{"formula": "H-covered Si0.5Ge0.5(100) surface (2×1, 1 H on each dimer atom)", "case": "etch step (*Ge)(*Si)(*SiH)Ge(OH) + H2O(g) + H2O(g) → (*Ge)(*Si)Ge(OH)2 + *SiH2 + H2O(g) (H2O breaking the Ge-Si dimer bond, with a second H2O as the proton's relay), at the reacting Ge, whose initial neighbours O, Si, Si and Ge sit at 1.81, 2.40, 2.48 and 2.45 Å, with cleavage of the 2.48 Å bond, lateral cell area 1.22 nm²", "xc": "r2SCAN+rVV10", "remark": "its k-points omit Γ, so the gap may be too wide; one random arrangement of the alloy", "vacuum-referenced highest occupied eigenvalue of the slab prior to the step [eV]": -5.05, "energy of the lowest unoccupied state of the initial slab, referenced to vacuum [eV]": -3.40, "vacuum-referenced energy of the slab's highest occupied state after reaction and desorption of any volatile product [eV]": -4.93, "E_LUMO of the reacted slab (E_vac = 0, any gas product removed) [eV]": -3.21}
{"formula": "H-Ge(110) surface with each top Ge atom singly terminated", "case": "etch step (*Ge)(*GeH)GeF2 → the surface without it + GeF2(g) (GeF2 leaving; once the site has reacted with 1 HF), 1.36 nm² surface cell", "xc": "r2SCAN+rVV10", "remark": "its k-points omit Γ, so the gap may be too wide", "vacuum-referenced highest occupied eigenvalue of the slab prior to the step [eV]": -5.24, "energy of the lowest unoccupied state of the initial slab, referenced to vacuum [eV]": -3.19, "vacuum-referenced energy of the slab's highest occupied state after reaction and desorption of any volatile product [eV]": -5.02}
{"formula": "OH-terminated α-cristobalite SiO2(101) with 4.9 OH nm⁻² as single silanols", "case": "reaction O-Ta(NMe2)4* + NH2 → O-Ta(NMe2)3(NMeCH2)* + NH3 (hydrogen abstraction by a radical; following O-H* + Ta(NMe2)5 → O-Ta(NMe2)4* + HNMe2; the grafted Ta is bonded to one O of the surface), 1.63 nm² supercell", "xc": "r2SCAN+rVV10", "vacuum-referenced highest occupied level of the reacted slab once any volatile product has desorbed [eV]": -3.32, "post-reaction slab LUMO (vs. vacuum, any volatile product removed) [eV]": -1.87, "change in outward dipole moment per cell from the pre-reaction to the post-reaction surface (any gaseous product removed) [e Å]": -0.03}
{"formula": "(0001)-oriented beta-Si3N4 with surface concentrations of 6.0 NH2/nm2 and 6.0 NH/nm2", "case": "reaction Al-N-H* + Si2Cl6 → Al-N-Si(SiCl3)Cl2* + HCl (next cycle's ligand exchange; following N-H* + AlMe3 → N-AlMe2* + CH4 and then N-AlMe2* + NH3 → N-AlMe(NH2)* + CH4 and then N-AlMe(NH2)* + NH3 → N-Al(NH2)2* + CH4; the grafted Al is bonded to one N and two NH2 of the surface; SiCl3 = trichlorosilyl), 1.50 nm² supercell", "xc": "r2SCAN+rVV10", "position of the slab's highest filled level on the vacuum scale prior to the reaction step [eV]": -4.44, "E_LUMO of the slab vs. vacuum (before the step) [eV]": -0.80, "vacuum-referenced highest occupied level of the reacted slab once any volatile product has desorbed [eV]": -5.26, "post-reaction slab LUMO (vs. vacuum, any volatile product removed) [eV]": -1.51}